CaLuZn$_4$ intermetallic [F$\bar{4}$3m] was studied in PBEsol, where its average volume per atom equals 18.1 Å^3/atom.

Within PET-MAD-S 1.6 (machine-learned potential), ordered RuGe$_{0.2}$Si$_{0.8}$ [P4/mmm] is found to have a bulk elastic modulus of 222 GPa.

Within HISS, RhNi$_2$Ag$_3$ intermetallic [P4/mmm] is found to have an average DOS within approximately ±0.2 eV of the Fermi level of 0.297 states/eV per atom, a spin polarization near the Fermi level of -23.97 % and a max. atomic spin moment m$_s$ of 1.431 μ_B.

Within PBEsol, GaSbNP [P3m1] (remark: without LO-TO splitting) is found to have an ω$_{max}$(Γ) of 556 cm-1.

Ga3AlPSb3 [Cm] (+1% biaxial strain in the (010) plane) was studied in r²SCAN, where its longest Ga bond length in the first coordination shell equals 2.717 Å and its ε$_{zz}$ (z normal to the (010) plane) equals -0.522 %.

Within HSE06+D3, HfS$_2$Br$_2$ [P$\bar{1}$] is found to have a computed band gap E$_g$ of 2.55 eV.

Within PBEsol, Ag3BiSe4 [C2/m] is found to have an average volume per atom of 22.2 Å^3/atom.

Within LDA, Lu$_2$S$_2$BrI [Pmm2] is found to have a ΔE$_f$ of -2.07 eV/atom.

Within r²SCAN, NbTiMo$_4$ intermetallic [Cmmm] is found to have a ρ of 9.072 g/cm³, an average nearest-neighbor distance ⟨d$_{NN}$⟩ of 2.715 Å, a unit-cell edge length a of 4.469 Å, a b lattice parameter of 9.609 Å, a lattice parameter c of 4.471 Å and an avg. NN distance at the Ti site (8 neighbors) of 2.780 Å.

Within LDA, Mg$_2$OS [Pmmn] is found to have an average volume per atom of 13.3 Å^3/atom.

yttrium copper zinc silicide (Y$_3$CuZn$_3$Si$_2$) [P$\bar{6}$2m] was studied in HSE06, where its average DOS within approximately ±0.2 eV of the Fermi level equals 0.205 states/eV per atom.

GeSn$_6$C [P3m1] (under biaxial strain of +2.4% in the (0001) plane) was studied in AM05, where its average DOS within approximately ±0.2 eV of the Fermi level equals 0.326 states/eV per atom.